Calculated properties

| Compound | Symmetry | Case | Method | Remark | Result |
|---|---|---|---|---|---|
| TiN | Fm-3m | dissolved Cd, rich limits set by the pure elements or spontaneous vacancies, ignoring other compounds | optB86b-vdW on r2SCAN geometries | not checked against measurements | activation energy for interstitial diffusion at equilibrium under Ti-rich conditions, referenced to the most stable site 9.24 eV; activation energy for interstitial diffusion at equilibrium under N-rich conditions, referenced to the most stable site 11.75 eV |
| Si(100)-(2×1), with one H on each dimer atom | - | band of the antisymmetric deformation of CH3 bonded to N (4 modes per cell) at the reacting site after the step Si-H* + Mo(NtBu)2(NMe2)2 → Si-Mo(NtBu)2(NMe2)* + HNMe2, 1.2 nm² cell | GGA-PBEsol | the product may have lower forms | intensity-weighted harmonic frequency ΣI_iω_i/ΣI_i 1407 cm⁻¹ |
| molybdenum | Im-3m | (100) cleavage through a layer of substitutional Rh on Mo sites, Rh coverage 2.52 atoms nm⁻² or 1 per 4 primitive 1×1 cells, no net cell charge, cleavage through a 1.58 Å interlayer gap | RPBE on rescaled r2SCAN geometries | not checked against measurements; may be of another magnetic state | relaxed work of separation W_sep (both surfaces combined) 5.22 J/m² |
| amorphous InGaZnO_x (In/Ga/Zn molar ratio 2/1/1) | - | In atom (bonded to 5 O; 3.77 Å from the defect) at an O vacancy holding one H (charge +1; as H on metal; the missing O was bonded to 1 In, 2 Ga and 1 Zn; nearest metals Ga at 1.8 Å, Zn at 1.8 Å, In at 2.2 Å, Ga at 2.9 Å and In at 3.7 Å) | r²SCAN | such values missed their lab check, which had only other elements; a learned potential made the glass | C_Q (e²qQ/h) of ¹¹⁵In 225 MHz; EFG asymmetry parameter η 0.19 |
| amorphous Si40O70 cell representing SiOₓ at x = 1.75 | - | one HF molecule | transition-state theory on rev-vdW-DF2 on r2SCAN+rVV10 geometries | not checked against measurements; the glass is a bond-switching model; may hold only below about 10^3 Pa; uncertain by an order of magnitude or more; a real film may be far more permeable; in some cells one of the path's saddles is unconfirmed, so the barrier may be too low | decadic logarithm of the gas permeability coefficient in mol/(m s Pa), low-concentration limit, 25 °C, median of 5 model cells -20.5 |
| a-Al2O3/a-InGaZn4O7 stack | - | Zn atom (bonded to 3 O at 1.86 to 1.93 Å; 2.6 Å from the defect's centre; 1.1 Å into the amorphous InGaZn4O7 from the interface) at an O vacancy (charge +2; 2.2 Å into the amorphous InGaZn4O7 from the interface) in a stack | HSE | one small model of the interface | IAO-derived net atomic charge q(Zn) in the ground state 1.50 e |
| α-cristobalite SiO2(101) surface with 4.9 single silanol groups/nm² | - | reaction B-O-H* + AlMe3 → B-O-AlMe2* + CH4 (next cycle's ligand exchange; following O-H* + BCl3 → O-BCl2* + HCl and then O-BCl2* + H2O → O-BCl(OH)* + HCl and then O-BCl(OH)* + H2O → O-B(OH)2* + HCl; the grafted B is bonded to one O of the surface), periodic cell with a 1.63 nm² cross section | r2SCAN+rVV10 | not checked against measurements; other bonds change too | reaction energy from separated reactants to separated products -2.74 eV; ΔE_rxn from separated reactants to products still adsorbed on the surface -2.92 eV; desorption energy of the gas-phase product 0.19 eV |
| reaction BH3* → BH2* + H* on Ru(0001) precovered with 1.3 hfac per nm² | - | 1.59 nm² cell, hfac: hexafluoroacetylacetonate | RPBE//rev-vdW-DF2 | - | activation energy (Ea) relative to the adsorbed reactant state 0.34 eV; reverse activation barrier from the separately adsorbed products 0.19 eV |
| 3C-carborundum | - | complex formed by a C-on-Si antisite defect and a C-on-Si antisite defect (CSi–CSi), lowest-energy structure taken separately for each charge | HSE | not checked against measurements | charge-state +2 relaxation volume, Fermi level pinned to the valence band edge -15.1 Å3; trace of the relaxation volume tensor for q = +2, EF at the CBM -15.9 Å3; (dE_f/dε_∥)_min over orientations, (001) biaxial strain, tension positive, q = +2, EF = E_VBM 261 meV/%; biaxial strain coefficient of the defect formation energy ((001) plane, tensile positive), highest value over all orientations, charge state +2, Fermi energy at the valence-band edge 349 meV/%; strain sensitivity of the defect formation energy under [110] uniaxial tensile stress, signed minimum over orientations (q = +2, Fermi level at VBM) 58 meV/%; maximum strain derivative of the defect formation energy over orientations, uniaxial tension along [110], charge state +2, Fermi level at the VBM 218 meV/% |
| Ti substituting for Hf at the (011) twin boundary in monoclinic HfO2 | - | charge 0, one solute atom per 1.13 nm² | HSE | not checked against measurements | segregation energy at the most stable site, relative to a substitutional site in bulk HfO2 (negative = favorable segregation) -0.46 eV |
| rhombohedral barium metatitanate | - | Zn interstitial (Zn_i) | DD-RSH-CAM | - | nearest-neighbour Zn–O distance, charge state +2 1.95 Å; nearest-neighbour Zn–O distance, charge state +1 1.95 Å |
| luzonite AlGa3As4 | P-43m | Ca atom occupying an Al lattice site (CaAl), alloy with ordered site occupancies | r²SCAN | - | nearest-neighbour Ca–As distance, charge state 0 2.76 Å; distance of the Ca atom from the lattice site, charge 0 0.38 Å; nearest-neighbour Ca–As distance, charge state -1 2.73 Å; distance of the Ca atom from the lattice site, charge -1 0.04 Å |